Calculated properties

We ran LAK on r2SCAN geometries on an O atom (bonded to 1 In and 3 Zn at 1.92 to 2.05 Å) in amorphous In-Ga-Zn oxide (In:Ga:Zn = 2:1:2) (defect-free, quenched sample 1) (remark: such values missed their lab check; a learned potential made the glass) and found that its ¹⁷O NMR quadrupolar coupling parameter C_Q is 1.49 MHz.
When an O vacancy with added H near the interface of amorphous Al2O3 on β-Ga2O3(-201) (d_int = 1.1 Å (in a-Al2O3, from interface #1)) is calculated with r2SCAN (remark: one site in one model; the passivant doesn't stay bonded at the defect; a nearby site is lower; a lower state of another sort isn't counted; the same calculation in HSE06 missed its lab check), the (+3/+1) trap energy level above the β-Ga2O3 valence band (ET − EV) is 1.59 eV.
When a hydrogen interstitial defect in carbon [Fd-3m, #227] (overall spin moment 1 μB when the defect charge is 0, 0 μB when it is -1) is calculated with r2SCAN + one-dimensional multiphonon theory with HSE06 coupling (remark: other routes probably dominate; such values missed their lab check badly, and real capture can be far faster), the direct multiphonon electron capture cross-section at room temperature, charge state 0 is 5.4e-20 cm².
When the reaction Ru(cymene)(chd)* → Ru(cyclo[CH2CHCHCHCHCH])(cymene)* + H* on Ru(0001) precovered with 5.0 H per nm² (1.59 nm² cell, chd: 1,3-cyclohexadiene, cymene: p-cymene) is calculated with rev-vdW-DF2 (remark: this method missed its lab check on clean surfaces' barriers; the search may have missed a lower arrangement of the layer; any barrier to entering the layer is left out), the transition-state energy relative to the gas-phase reactant is -0.91 eV.
We ran PBEsol on a Ti vacancy in a stack of monoclinic HfO2(010) between TiN(001) electrodes (in the electrode's outer plane at interface 1, at a site bonded to 5 N + 1 O, 9.4×10¹³ per cm²) (remark: one site in one model; not checked against measurements) and found that its formation energy at the electrode's Fermi level (against hcp Ti) is 4.72 eV.
When a cluster of 4 Mo atoms on a MoTe2 monolayer (unreacted with the surface) is calculated with r2SCAN+rVV10 in VASP (remark: this method missed its lab check; the program warned about an electronic state), the energy of the heaped or upright form less the flat-lying form is -0.38 eV.
We ran transition-state theory on rev-vdW-DF2//r2SCAN+rVV10 on the reaction O-H* + Ru(EtCp)2 → O-Ru(EtCp)* + EtCpH (Ru(EtCp)2 = bis(ethylcyclopentadienyl)ruthenium) at a full inhibitor layer of aniline (bound by aniline + OH* → C6H6N* + H2O; 4.5 per nm²) on non-crystalline Al2O3 with 7.2 surface OH groups per square nanometer (at a gas pressure of 10 Pa, in a 1.11 nm² simulation cell) (remark: not checked against measurements; from a constrained structure, not a true saddle; one patch of a glass that a learned potential made; the final products' energy is unknown; the slab has a lower form; with estimated vibrations) and found that its base-10 logarithm of the per-site net rate in s⁻¹ at 150 °C, assuming no competing reactions is -107.0, its base-10 logarithm of the per-site net rate in s⁻¹ at 250 °C, assuming no competing reactions is -87.0 and its base-10 logarithm of the per-site net rate in s⁻¹ at 350 °C, assuming no competing reactions is -73.5.
We ran rev-vdW-DF2 on an adlayer of IrCp on Si-terminated IrSi(011) (axes b < a < c) (lateral cell area: 1.57 nm²) and found that its work function Φ at 4.4 nm⁻² is 3.68 eV and its average QTAIM (Bader) charge per adsorbate at 4.4 nm⁻² is -0.51 e.